Computed values

Crystal, System, experiment, Functional, Calculated widest gap in the density of states around EF [eV], Calculated electronic gap between occupied and empty levels [eV]
wurtzite BP, "Sn incorporated on the B sublattice (SnB), 2.78% Sn-doped", "undoped BP (sphalerite): band gap = 2.1 eV (298 K, approximate)", HLE17, 1.976, 0.000